DFT results

defect complex V_In + 2 H near the heterointerface of an amorphous HfO2 film on amorphous In2O3, 3.0 Å deep in a-In2O3, measured from interface 1 by r2SCAN (remark: one site in one model; one charge is only metastable; the glass itself may hold the carrier; includes a wider rearrangement of the stack; the same calculation in HSE06 missed its lab check) → transition level above valence band of amorphous In2O3 (+2/+1) -0.60 eV, transition level above valence band of amorphous In2O3 (+1/0) 1.67 eV